Computed values

crystal & system & functional & remark & result \\
\hline
adsorbate-free β-Si$_3$N$_4$(0001) & surface N atom (bonded to H and 2 Si; donating an H bond to O; 0.3 Å below the adsorbate-free surface's top heavy atom) beside reacted acetylacetone (enol) (split into C5H7O2 (on N and Si) and H (on N)), surface concentration Γ = 0.67 nm⁻² & r2SCAN ΔSCF on r2SCAN+rVV10 geometries & its lab check passed, but had no case like this; the surface is metastable, as it has a lower form; other products may be lower & core-level N 1s binding energy (from the vacuum level of the adsorbate-free surface, calibrated to one measured line) 403.11 eV; core-level N 1s binding-energy shift (relative to the substrate's own line) 0.48 eV; initial-state part of the N 1s shift (relative to the substrate's own line) -0.13 eV; final-state (screening) part of the N 1s shift (relative to the substrate's own line) 0.61 eV \\
α-cristobalite SiO$_2$ (101) with silanol number α$_{OH}$ = 4.9 nm⁻² (single silanols) & N atom (in C6H19N3OTa; bonded to 2 C and Ta; N-C 1.45 to 1.46 Å, N-Ta 2.00 Å) of the adsorbed product of the step O-Ta(NMe2)4* + H2O → O-Ta(NMe2)3(OH)* + HNMe2 (earlier: Ta(NMe2)5 binds at O-H and loses NMe2 as HNMe2), surface concentration Γ = 0.61 nm⁻² & r2SCAN ΔSCF on r2SCAN+rVV10 geometries & its lab check passed, but had no case like this; the product may have lower forms & core-level N 1s binding energy (from the vacuum level of the adsorbate-free surface, calibrated to one measured line) 403.60 eV \\